First-principles data

* CaCuAuSiSe4 (C2): DFT-PBEsol (remark: doubtful: the cell and its end members may not have kept one structure) energy of mixing from CaAu2SiSe4 and CaCu2SiSe4 in the I222 structure 5.948 meV/atom